First-principles data

compound  space group  case  method  volume [Å³/atom]
tetragonal LaLuZrGa₂  #119  at 4 GPa  PBEsol  22.8
orthorhombic Zn₄SSe₂Te  #38  -  BEEF-vdW  24.7
orthorhombic SiGe  #69  -  GFN1-xTB (tight binding)  24.2
HgSbP  P3m1  -  vdW-DF2  35.5
CdHe2HfF6  Fm-3m  -  SevenNet-l3i5 (machine-learned potential)  15.4
tetragonal Ca₄HgO₅  #87  -  TPSSh  14.0
orthorhombic RuNO₂F₆  #65  at 6 GPa  r²SCAN+rVV10  10.8
hexagonal SnFe₃Ge₂  #191  -0.5% uniaxial strain along [11-20]  PBEsol  14.6
orthorhombic Sc₂Se₃  #62  +4.5% biaxial strain in the (001) plane  vdW-DF3-opt1  21.5
tetragonal Al₄AsS₃  #139  +1.2% uniaxial strain along [001]  r2SCAN  17.4
cubic Cd₆HfO₈  #225  -  LDA  13.3
HfTiAu2  P4mm  at 2.5 GPa  mBEEF  17.3
tetragonal Au₂Pd  #139  -  MACE-MPA-0 (machine-learned potential)  17.3
monoclinic Rb₂CdThSe₄  #10  -  r²SCAN+D3(BJ)+SOC  30.9
tetragonal Nb₂Ge₃  #139  -  PET-OMat-S (machine-learned potential)  16.8
Mg2GaAsN4  Pmn21  -  PET-MAD-S 1.6 (machine-learned potential)  11.8